Relaxed structures from a DFT study of these cases:
- MoF6 adsorbed on a full inhibitor layer of (dimethylamino)trimethylsilane (bound by SiMe3(NMe2) → SiC5H14N* + ½ H2; 2.0 per nm²) on bare W(110)
- the reaction MoF6 → MoF5* + F* at a full inhibitor layer of (dimethylamino)trimethylsilane (bound by SiMe3(NMe2) → SiC5H14N* + ½ H2; 2.0 per nm²) on bare W(110)
- MoF6 adsorbed on a full inhibitor layer of (dimethylamino)trimethylsilane (bound by SiMe3(NMe2) → SiC5H14N* + ½ H2; 2.0 per nm²), less one molecule per cell, on bare W(110)
- the reaction MoF6 → MoF5* + F* at a full inhibitor layer of (dimethylamino)trimethylsilane (bound by SiMe3(NMe2) → SiC5H14N* + ½ H2; 2.0 per nm²), less one molecule per cell, on bare W(110)

They can include metastable forms and reference structures, such as a clean host or a free molecule. Learned potentials proposed many of the starting structures, and made any amorphous part.

A slab (C10F6H28MoN2Si2W84), relaxed in r2SCAN+rVV10 with the first 42 atoms held:
133
Lattice="12.9382 0 0 -5.9863 11.47 0 0 0 25" pbc="T T F"
W 3.862 0.273 6
W 11.586 0.819 6
W 6.373 1.365 6
W 1.159 1.912 6
W 8.883 2.458 6
W 3.669 3.004 6
W -1.545 3.55 6
W 6.179 4.096 6
W 0.965 4.643 6
W 8.69 5.189 6
W 3.476 5.735 6
W -1.738 6.281 6
W 5.986 6.827 6
W 0.772 7.374 6
W 8.497 7.92 6
W 3.283 8.466 6
W -1.931 9.012 6
W 5.793 9.558 6
W 0.579 10.104 6
W -4.635 10.651 6
W 3.09 11.197 6
W 0 0 8.235
W 7.724 0.546 8.235
W 2.51 1.092 8.235
W 10.235 1.639 8.235
W 5.021 2.185 8.235
W -0.193 2.731 8.235
W 7.531 3.277 8.235
W 2.317 3.823 8.235
W 10.042 4.37 8.235
W 4.828 4.916 8.235
W -0.386 5.462 8.235
W 7.338 6.008 8.235
W 2.124 6.554 8.235
W -3.09 7.101 8.235
W 4.635 7.647 8.235
W -0.579 8.193 8.235
W 7.145 8.739 8.235
W 1.931 9.285 8.235
W -3.283 9.832 8.235
W 4.441 10.378 8.235
W -0.772 10.924 8.235
W 5.791 9.55 10.446
W 3.866 0.271 10.458
W 11.591 0.826 10.46
W 6.376 1.377 10.451
W 1.168 1.925 10.474
W 8.887 2.467 10.477
W 3.685 3.005 10.453
W -1.536 3.57 10.455
W 6.192 4.115 10.473
W 0.976 4.637 10.494
W 8.689 5.193 10.494
W 3.458 5.722 10.482
W -1.763 6.288 10.465
W 5.977 6.828 10.468
W 0.772 7.374 10.507
W 8.481 7.903 10.48
W 3.262 8.453 10.495
W -1.929 9.011 10.477
W 0.581 10.095 10.489
W -4.635 10.65 10.464
W 3.074 11.18 10.472
W 7.756 0.524 12.644
W 2.544 1.072 12.603
W 10.275 1.659 12.574
W 5.084 2.163 12.582
W 4.833 4.904 12.611
W 4.587 7.665 12.588
W 7.12 8.764 12.609
W -3.319 9.875 12.601
W 4.433 10.366 12.612
W -0.765 10.929 12.611
W -5.963 11.455 12.602
W -0.205 2.649 12.718
W 7.567 3.256 12.651
W 2.385 3.769 12.706
W 9.982 4.394 12.741
W -0.409 5.392 12.658
W 7.315 6.089 12.747
W -3.119 7.073 12.66
W -0.615 8.236 12.674
W 2.129 6.552 12.765
W 1.852 9.236 12.835
C 9.398 0.374 14.262
F -1.91 7.795 14.281
H 4.139 10.98 14.523
C 8.857 3.808 14.646
H 9.975 1.228 14.714
F 0.094 2.662 14.735
H 7.963 3.098 14.688
F 2.181 3.816 14.781
H 4.824 5.57 14.76
F 1.98 6.185 14.782
Mo 0.339 4.738 14.936
H 9.614 3.186 15.143
H 5.821 4.102 15.136
N 6.901 5.944 15.079
N 1.977 9.53 15.222
H 5.691 0.388 15.311
H 5.738 7.694 15.271
C 5.68 5.159 15.358
H 7.483 7.965 15.408
H -0.142 9.575 15.426
H 4.05 9.159 15.54
H 3.016 7.721 15.591
Si 2.173 11.293 15.592
C 6.672 7.285 15.668
H 0.599 7.991 15.694
F -1.298 4.211 15.782
H -3.372 7.338 15.776
H 6.647 1.735 15.889
Si 8.358 5.137 15.853
C 3.086 8.769 15.868
C 0.713 9.057 15.856
C 6.522 0.653 15.965
F -0.067 6.218 16.04
H 5.358 5.266 16.4
C 9.528 6.458 16.411
H -2.396 6.061 16.471
H 6.588 7.224 16.762
H 0.739 9.237 16.94
H 6.256 0.414 17.001
H 3.016 8.851 16.958
C 9.107 0.05 17.197
H 4.152 11.167 17.151
H 7.103 3.45 17.277
H 9.136 1.123 17.411
C 7.778 4.294 17.43
H 9.223 6.775 17.413
H 8.671 3.916 17.939
H 2.625 11.038 18.043
H 7.296 4.993 18.12

A slab (C10F6H28MoN2Si2W84, net moment 2.1 μB), relaxed in r2SCAN+rVV10 with the first 42 atoms held:
133
Lattice="12.9382 0 0 -5.9863 11.47 0 0 0 25" pbc="T T F"
W 3.862 0.273 6
W 11.586 0.819 6
W 6.373 1.365 6
W 1.159 1.912 6
W 8.883 2.458 6
W 3.669 3.004 6
W -1.545 3.55 6
W 6.179 4.096 6
W 0.965 4.643 6
W 8.69 5.189 6
W 3.476 5.735 6
W -1.738 6.281 6
W 5.986 6.827 6
W 0.772 7.374 6
W 8.497 7.92 6
W 3.283 8.466 6
W -1.931 9.012 6
W 5.793 9.558 6
W 0.579 10.104 6
W -4.635 10.651 6
W 3.09 11.197 6
W 0 0 8.235
W 7.724 0.546 8.235
W 2.51 1.092 8.235
W 10.235 1.639 8.235
W 5.021 2.185 8.235
W -0.193 2.731 8.235
W 7.531 3.277 8.235
W 2.317 3.823 8.235
W 10.042 4.37 8.235
W 4.828 4.916 8.235
W -0.386 5.462 8.235
W 7.338 6.008 8.235
W 2.124 6.554 8.235
W -3.09 7.101 8.235
W 4.635 7.647 8.235
W -0.579 8.193 8.235
W 7.145 8.739 8.235
W 1.931 9.285 8.235
W -3.283 9.832 8.235
W 4.441 10.378 8.235
W -0.772 10.924 8.235
W 5.803 9.551 10.449
W 3.867 0.272 10.471
W 11.59 0.83 10.472
W 6.37 1.376 10.462
W 1.175 1.926 10.481
W 8.884 2.459 10.483
W 3.677 3.001 10.463
W -1.531 3.563 10.475
W 6.185 4.111 10.477
W 0.954 4.627 10.49
W 8.687 5.187 10.485
W 3.461 5.713 10.471
W -1.75 6.273 10.467
W 5.978 6.83 10.463
W 0.77 7.369 10.482
W 8.486 7.909 10.48
W 3.28 8.469 10.471
W -1.934 9.013 10.467
W 0.583 10.108 10.482
W -4.633 10.656 10.463
W 3.075 11.181 10.476
W 0.038 0.001 12.605
W 2.547 1.078 12.613
W 10.247 1.631 12.605
W 5.077 2.165 12.613
W 4.819 4.902 12.604
W 2.124 6.55 12.579
W -3.12 7.103 12.641
W 4.597 7.662 12.592
W -0.61 8.202 12.6
W 7.13 8.767 12.614
W -3.282 9.83 12.619
W 4.432 10.358 12.619
W -0.754 10.922 12.624
W 7.756 0.509 12.671
W -0.215 2.697 12.709
W 7.558 3.252 12.665
W 9.979 4.394 12.684
W -0.414 5.466 12.717
W 7.295 6.058 12.73
W 2.343 3.806 12.756
W 1.879 9.233 12.8
C 9.383 0.27 14.321
H 4.17 10.89 14.531
C 8.988 3.819 14.625
H 7.977 3.298 14.727
H 9.92 1.106 14.833
F -0.253 2.802 14.814
F 2.254 3.906 14.818
F -0.316 5.388 14.79
H -2.806 7.363 14.942
H 5.067 5.641 15.092
N 7.15 6.051 15.082
H 9.636 3.119 15.169
H 7.768 8.084 15.24
N 1.882 9.306 15.156
H 6.014 7.817 15.31
H -0.239 9.486 15.34
H 5.809 0.405 15.412
H 6.093 4.213 15.356
H 2.687 7.363 15.398
H 0.395 7.827 15.447
H 3.892 8.667 15.423
C 5.988 5.273 15.58
C 6.985 7.423 15.622
Si 2.213 11.041 15.641
Si 8.712 5.323 15.698
C 2.891 8.38 15.745
C 0.573 8.869 15.725
C -2.959 6.684 15.803
H -1.993 6.232 16.03
C 6.645 0.492 16.106
Mo 0.597 4.093 16.124
H 6.893 1.557 16.17
H -3.23 7.341 16.637
H 5.864 5.406 16.661
H 7.024 7.421 16.72
H 2.832 8.384 16.838
H 0.591 8.925 16.821
F 1.368 5.644 16.856
H 6.325 0.166 17.101
F -1.057 4.188 17.118
H 4.226 10.596 17.082
F 1.299 2.736 17.185
C 3.237 11.038 17.21
H 9.368 0.606 17.523
H 7.779 3.905 17.545
C 8.469 4.748 17.461
H 9.45 4.419 17.821
H 2.733 10.521 18.031
H 8.124 5.54 18.13

A slab (C10F6H28MoN2Si2W84), relaxed in r2SCAN+rVV10 with the first 42 atoms held:
133
Lattice="12.9382 0 0 -5.9863 11.47 0 0 0 25" pbc="T T F"
W 3.862 0.273 6
W 11.586 0.819 6
W 6.373 1.365 6
W 1.159 1.912 6
W 8.883 2.458 6
W 3.669 3.004 6
W -1.545 3.55 6
W 6.179 4.096 6
W 0.965 4.643 6
W 8.69 5.189 6
W 3.476 5.735 6
W -1.738 6.281 6
W 5.986 6.827 6
W 0.772 7.374 6
W 8.497 7.92 6
W 3.283 8.466 6
W -1.931 9.012 6
W 5.793 9.558 6
W 0.579 10.104 6
W -4.635 10.651 6
W 3.09 11.197 6
W 0 0 8.235
W 7.724 0.546 8.235
W 2.51 1.092 8.235
W 10.235 1.639 8.235
W 5.021 2.185 8.235
W -0.193 2.731 8.235
W 7.531 3.277 8.235
W 2.317 3.823 8.235
W 10.042 4.37 8.235
W 4.828 4.916 8.235
W -0.386 5.462 8.235
W 7.338 6.008 8.235
W 2.124 6.554 8.235
W -3.09 7.101 8.235
W 4.635 7.647 8.235
W -0.579 8.193 8.235
W 7.145 8.739 8.235
W 1.931 9.285 8.235
W -3.283 9.832 8.235
W 4.441 10.378 8.235
W -0.772 10.924 8.235
W 3.852 0.249 10.482
W 11.579 0.808 10.467
W 6.363 1.377 10.455
W 1.155 1.902 10.504
W 8.884 2.461 10.486
W 3.662 3.001 10.48
W -1.537 3.547 10.469
W 6.188 4.118 10.464
W 0.967 4.649 10.467
W 8.691 5.189 10.478
W 3.468 5.724 10.467
W -1.744 6.272 10.466
W 5.984 6.832 10.46
W 0.782 7.385 10.481
W 8.499 7.931 10.497
W 3.279 8.462 10.471
W -1.933 9.015 10.464
W 5.812 9.565 10.463
W 0.58 10.106 10.483
W -4.622 10.667 10.488
W 3.071 11.182 10.468
W 7.75 0.51 12.649
W 10.245 1.63 12.604
W 5.106 2.167 12.569
W -0.257 2.751 12.604
W 4.827 4.91 12.603
W -0.384 5.45 12.608
W 2.126 6.521 12.625
W -3.083 7.066 12.605
W 4.596 7.657 12.596
W -0.584 8.183 12.6
W 7.13 8.753 12.59
W 4.388 10.334 12.578
W -0.754 10.918 12.597
W 2.524 1.054 12.725
W 7.564 3.264 12.652
W 2.351 3.846 12.695
W 10.003 4.369 12.725
W 7.315 6.05 12.727
W -0.001 0.057 12.803
W 1.872 9.224 12.814
W -3.267 9.847 12.808
C 9.371 0.252 14.288
F 2.479 2.567 14.302
H 4.078 10.823 14.511
C 8.96 3.769 14.63
H 7.918 3.307 14.704
H 9.968 1.058 14.786
F -3.204 9.722 14.808
F 6.317 11.23 14.765
H -2.745 7.276 14.98
H 5.095 5.727 15.101
N 7.187 6.045 15.07
Mo -4.553 11.422 15.119
H 9.55 3.025 15.179
H 6.166 7.896 15.235
H 7.936 8.028 15.232
N 1.851 9.352 15.171
H -0.276 9.536 15.329
H 5.729 0.409 15.394
H 6.054 4.256 15.368
H 2.668 7.423 15.458
H 0.36 7.884 15.468
H 3.865 8.727 15.48
C 5.999 5.322 15.586
C 7.097 7.433 15.583
Si 2.169 11.102 15.619
Si 8.717 5.282 15.691
C 0.536 8.931 15.734
C -2.874 6.569 15.815
C 2.859 8.447 15.793
F 3.081 0.514 15.865
F 0.716 1.471 15.926
H -1.912 6.064 15.939
C 6.587 0.546 16.052
H 6.811 1.617 16.055
F -5.097 9.987 16.244
H 5.892 5.469 16.667
H -3.058 7.196 16.695
H 7.099 7.456 16.681
H 0.539 9.019 16.829
H 2.79 8.486 16.886
H 6.291 0.266 17.068
H 4.189 10.73 17.07
C 3.187 11.145 17.191
H 9.289 0.724 17.482
H 7.712 3.9 17.532
C 8.431 4.718 17.458
H 9.382 4.355 17.86
H 2.693 10.636 18.023
H 8.096 5.528 18.112
